First-principles data

[r²SCAN+rVV10] C2H8N8O6 (space group P-1): E_form = -0.20 eV atom⁻¹
[r²SCAN+U+rVV10] F6Fe (space group C2/c): Fe-site Vzz = -5.95 ×10²¹ V/m², asymmetry parameter of the electric field gradient at Fe = 0.44
[r2SCAN] Am3Si4 (space group Immm): average interband dielectric loss factor ε″ over the 800–2500 nm band = 20
[r²SCAN+rVV10] AgFr5Sb2 (space group R-3m), recoil-free γ-ray resonance absorption by antimony-121: Sb isomer shift relative to InSb = 0.72 mm/s, Sb quadrupole interaction eQV_zz = -3.16 mm/s, Sb-site Vzz = 7.21 ×10²¹ V/m², asymmetry parameter of the electric field gradient at Sb = 0.00
[r2SCAN] AsRh2Sb (space group Pmc2_1): Sb-site Vzz = -11.8 ×10²¹ V/m², asymmetry parameter of the electric field gradient at Sb = 0.95, absolute value of eQV_zz/h at the antimony nucleus = 155 MHz, highest-frequency Sb NQR line = 41.5 MHz, As-site Vzz = 15.2 ×10²¹ V/m², asymmetry parameter of the electric field gradient at As = 0.40
[r2SCAN] Na3U3NpN8 (space group R-3m): calculated Eg = 0.56 eV
[r²SCAN+rVV10] GeK2S4Zn (space group I-4): mean atomic volume = 24.5 Å3/atom
[r²SCAN+rVV10 shifted to the HSE06 gap] ICl (space group P21/c): RI at 589 nm (21° from the c axis) = 1.81, index of refraction along b at a wavelength of 589 nm = 2.74, 589 nm refractive index along an indicatrix axis inclined at 20° to a = 3.23